{"formula": "C at the Σ5 (310)[001] symmetric tilt grain boundary in bcc W", "case": "at interstitial sites, 6.3 atoms nm⁻² of solute", "xc": "PBEsol + Landauer transport", "remark": "the same calculation in r2SCAN missed its lab check on pure metals' clean boundaries; the solute changed the boundary's structure; may not be converged", "specific resistance added to the clean boundary's [fΩ m²]": 1.05, "specific resistance [fΩ m²]": 2.08, "mean electron reflection probability [%]": 66.4, "Landauer conductance per area [×10¹⁵ S/m²]": 0.3190}